With PET-OMat-S+D3(BJ) (machine-learned potential), we obtain for B3N2As [I-4m2] (at 2.5 GPa) a lattice thermal conductivity at 300 K, averaged over x, y and z of 98.15 W m⁻¹ K⁻¹, an in-plane (⊥ c) lattice thermal conductivity at 300 K of 121.2 W m⁻¹ K⁻¹ and an isotopically pure lattice thermal conductivity κ_pure at 300 K, averaged over x, y and z of 102.9 W m⁻¹ K⁻¹.